{"compound": "NbMnIrAl", "space_group": "F-43m", "method": "PBEsol", "volume [Å³/atom]": 13.9}
{"compound": "CSe2", "space_group": "R-3c", "method": "HSE06", "remark": "doubtful: it includes the strain energy of another functional's geometry", "formation energy [eV/atom]": 0.72}